PdCoNi6 in P4/mmm
functional: GGA-PBEsol
density: 9.791 g cm⁻³
average nearest-neighbour interatomic distance: 2.450 Å
a-axis length: 3.533 Å
c: 7.031 Å
average Pd-site bond length (12 nearest neighbors): 2.534 Å

WMoO6 in P4/n
functional: TPSS
remark: doubtful
electron effective mass m*: 0.24 m0